Calculated properties

When argon trapped by the silicon vacancy in iridium monosilicide (space group Pnma) (Ar coordinated by 6 Ir and 2 Si) is calculated with r2SCAN, the shortest Ar-Ir distance is 2.52 Å, the shortest Ar-Si distance is 2.98 Å and the distance of Ar from the nearest ideal Si site (a vacated one) is 0.29 Å.